First-principles data

When the Cd$_2$STe(100) surface (Pmn2$_1$) (13.1 Å thick film) is calculated with BLYP+D3, the E$_{vac}$ − E$_{CBM}$ is 3.80 eV.